orthorhombic Sn6PdSr [Amm2, no. 38] / r²SCAN / Pd quadrupolar coupling magnitude 27.4 MHz / highest ν_NQR(Pd) 7.54 MHz
orthorhombic URhCsS3 [Cmcm, no. 63] / r2SCAN+rVV10 / dNN(Rh–S) 2.31 Å / dNN(U–S) 2.68 Å / dNN(Cs–S) 3.48 Å
hexagonal Be3ZnTlF9 [P-6c2, no. 188] / r²SCAN / effective mass of electrons 0.96 mₑ
Ba2P2O7 [Pnma] / r²SCAN / band gap pressure coefficient 63.8 meV/GPa / calculated slope of Eg versus the natural logarithm of volume -3.74 eV / calculated dE_g^dir/d ln V -3.74 eV / inverse volume compressibility 58.6 GPa
HfNi4P2 [P42/mnm] / r²SCAN / shear modulus of elasticity 86.2 GPa / Young's modulus (Y) 228 GPa / ν 0.32 / crystallographic density Dx 9.46 g cm⁻³ / inverse volume compressibility 215 GPa / AU 0.14
rhombohedral Sn5In2 [R-3m, no. 166] / r²SCAN / position of the reflectivity dip 620 nm / reflectivity at the dip 84 %
C13H18N2O [P21] / r2SCAN+rVV10 / E_f -0.1 eV per atom
orthorhombic CuCsSe4 [P2_12_12_1, no. 19] / r2SCAN+rVV10 shifted to the HSE06 gap / calculated absorption threshold measured from the band-gap energy 0.09 eV / direct absorption onset at α = 10 μm⁻¹ 2.04 eV / photovoltaic efficiency limit of a 0.5 μm film from direct optical transitions 21.5 %